[HSE06 hybrid DFT] cubic BN (boron nitride) (F-43m, No. 216), C_{N}-O_{N} associate, charge +1, spin 1/2, about C1 symmetry, nucleus: O with 4 B at 1.61 to 1.67 Å, part of the defect, 2.58 Å from the atom with the most spin: principal component of A(¹⁷O) with the smallest absolute value = 0.20 MHz, ¹⁷O principal hyperfine coupling constant (middle by magnitude) = 1.01 MHz, largest-magnitude principal value of the ¹⁷O hyperfine tensor = 1.63 MHz, A_iso^core(¹⁷O) = 0.25 MHz
[r2SCAN+rVV10] LaF3(0001) surface, ligand transfer F* + AlCl(CH3)2 → CH3* + AlFCl(CH3), which hands CH3 to a top La atom (originally bonded to 9 F; already with 2 CH3 in place of as many F), 1.33 nm² cell: change in zero-point energy from the adsorbed state to the transition state = -0.01 eV, zero-point contribution to the energy of the transition state above the separated reactants = 0.04 eV, ZPE correction to E_ads before reaction = 0.05 eV
[HSE06+rVV10 on r2SCAN+rVV10 geometries] Ta adatom on freestanding h-BN monolayer with a B vacancy, biaxially stretched by 2%, where it lands, in a periodic sheet of 71 atoms: E_HOMO − E_vac (atom side) = -3.76 eV, absolute LUMO level on the vacuum scale, atom side = -2.11 eV
[r2SCAN meta-GGA] amorphous gallium zinc oxide with an atomic Ga:Zn ratio of 1:1, Ga atom (bonded to 4 O at 1.80 to 1.86 Å), defect-free, quenched sample 5 (remark: such values missed their lab check; a learned potential made the glass): gallium-71 quadrupolar coupling C_Q = -9.7 MHz, η (EFG) = 0.21